When a Ga atom (neighbours O at 1.82, 1.89 and 1.93 Å; nearest metal Zn at 2.72 Å; 2.33 Å from the defect) with the most spin in its sphere at an O vacancy holding one H (charge 0; as H on metal; the missing O was bonded to 1 In, 2 Ga and 1 Zn; nearest metals Zn at 1.7 Å, Ga at 1.9 Å, Ga at 2.3 Å, In at 2.7 Å and Ga at 3.2 Å) in amorphous In-Ga-Zn oxide (In:Ga:Zn = 1:3:6) is calculated with LAK on r2SCAN geometries (remark: not checked against measurements; a learned potential made the glass; it may ionize in a larger cell; the isotropic part lacks core polarization; this form is never the stable one in HSE06), the a_iso for ⁶⁹Ga is 2273 MHz, the ⁶⁹Ga principal HFCC (smallest in magnitude) is 2207 MHz, the intermediate-magnitude ⁶⁹Ga A-tensor principal component is 2212 MHz and the gallium-69 principal hyperfine parameter A of largest magnitude is 2402 MHz.
We ran HSE06 on r2SCAN geometries on a Ga atom (neighbours O at 1.84, 1.85 and 1.97 Å; nearest metal In at 2.99 Å; 2.13 Å from the defect) with the most spin in its sphere at an O vacancy with one H 3.1 Å away (charge 0; as a hydroxyl; the missing O was bonded to 1 In and 2 Ga; the metals nearest to the vacant site are Ga at 1.5 Å, Ga at 1.5 Å, Ga at 3.0 Å, In at 3.0 Å and In at 3.4 Å) in amorphous In-Ga mixed oxide with a molar In-to-Ga ratio of 1:5 (remark: not checked against measurements; a learned potential made the glass; this method's Ga and In couplings were 30 to 70% too small in two measured radicals; the isotropic part lacks core polarization; this form is never the stable one in HSE06) and found that its a_iso for ⁶⁹Ga is 3902 MHz, its ⁶⁹Ga principal HFCC (smallest in magnitude) is 3811 MHz, its intermediate-magnitude ⁶⁹Ga A-tensor principal component is 3812 MHz and its gallium-69 principal hyperfine parameter A of largest magnitude is 4082 MHz.
We ran r2SCAN meta-GGA on a Ga atom (neighbours O at 1.87, 1.88 and 1.90 Å; nearest metal Ga at 2.99 Å; 3.79 Å from the defect) with the most spin in its sphere at an O vacancy holding one H (charge 0; as H on metal; the missing O was bonded to 3 Ga; nearest metals Ga at 2.0 Å, Ga at 2.1 Å, Ga at 2.1 Å, Ga at 3.0 Å and Ga at 3.2 Å) in Ga2O3 with an amorphous structure (remark: not checked against measurements; a learned potential made the glass; this method's Ga and In couplings were 30 to 70% too small in two measured radicals; the isotropic part lacks core polarization; this form is never the stable one in HSE06) and found that its a_iso for ⁶⁹Ga is 3521 MHz, its ⁶⁹Ga principal HFCC (smallest in magnitude) is 3441 MHz, its intermediate-magnitude ⁶⁹Ga A-tensor principal component is 3441 MHz and its gallium-69 principal hyperfine parameter A of largest magnitude is 3680 MHz.
We ran LAK on r2SCAN geometries on a Ga atom (neighbours O at 1.85, 1.92 and 1.94 Å; nearest metal Ga at 2.99 Å; 3.69 Å from the defect) with the most spin in its sphere at an O vacancy holding one H (charge 0; as H on metal; the missing O was bonded to 1 In and 2 Ga; nearest metals Ga at 1.8 Å, Ga at 2.2 Å, In at 2.4 Å, In at 3.2 Å and In at 3.7 Å) in amorphous InGaZnO4 (cooled at 3 K/ps) (remark: not checked against measurements; a learned potential made the glass; it may ionize in a larger cell; the isotropic part lacks core polarization; this form is never the stable one in HSE06) and found that its a_iso for ⁶⁹Ga is 4175 MHz, its ⁶⁹Ga principal HFCC (smallest in magnitude) is 4105 MHz, its intermediate-magnitude ⁶⁹Ga A-tensor principal component is 4107 MHz and its gallium-69 principal hyperfine parameter A of largest magnitude is 4313 MHz.
We ran LAK on r2SCAN geometries on a Ga atom (neighbours O at 1.84, 1.87, 1.89 and 1.89 Å; nearest metal Ga at 3.14 Å; 2.99 Å from the defect) at an O vacancy holding one H (charge 0; as H on metal; the missing O was bonded to 2 Ga and 1 Zn; nearest metals Ga at 1.6 Å, Zn at 1.8 Å, Ga at 3.0 Å, Zn at 3.3 Å and Ga at 3.4 Å) in amorphous Ga-Zn mixed oxide with a molar Ga-to-Zn ratio of 2:1 (remark: not checked against measurements; a learned potential made the glass; the isotropic part lacks core polarization; this form is never the stable one in HSE06) and found that its a_iso for ⁶⁹Ga is 84.0 MHz, its ⁶⁹Ga principal HFCC (smallest in magnitude) is 79.0 MHz, its intermediate-magnitude ⁶⁹Ga A-tensor principal component is 80.0 MHz and its gallium-69 principal hyperfine parameter A of largest magnitude is 93.0 MHz.